DFT results

Ti2VIr intermetallic [Ama2, orthorhombic] was studied in r2SCAN, where its per-atom electron population of the occupied Ti(3d) states equals 3.0, its occupied Ti 3d band centre relative to EF equals -1.63 eV, its per-atom electron population of the occupied V(3d) states equals 3.9, its occupied V 3d band centre relative to EF equals -1.50 eV, its per-atom electron population of the occupied Ir(5d) states equals 7.9 and its occupied Ir 5d band centre relative to EF equals -3.37 eV.

the rubidium europium fluoride RbEu2F7 [Cmmm, orthorhombic] was studied in r2SCAN, where its magnetic moment per atom equals 0.00 μ_B/atom.

Within r2SCAN, the gold indium chromium sulfide AuInCr4S8 [F-43m, cubic] is found to have a band gap pressure coefficient of -23.7 meV/GPa, a calculated bandgap volume deformation potential αV of 2.21 eV, a calculated V(∂Eg^dir/∂V) of 2.21 eV, a volume dependence of the magnetic moment, ∂ln m/∂ln V of 0.42 and a B of 93.3 GPa.

Within GW (G₀W₀@r2SCAN), the yttrium scandium oxide Y3ScO6 [R-3, rhombohedral] is found to have a calculated band gap Eg of 6.80 eV.